OFR2 run on Cr3C2 in Cmcm, #63 finished: density of states within about 0.4 eV of the Fermi level = 0.784 states/eV per atom